{"formula": "CuTiP", "sg": "#62", "xc": "r2SCAN meta-GGA", "nearest neighbours (Cu–P) [Å]": 2.34, "nearest neighbours (Ti–P) [Å]": 2.52}
{"formula": "PtSi₆₄", "sg": "#166", "xc": "r2SCAN meta-GGA", "distance to the next valence band [eV]": 0.00}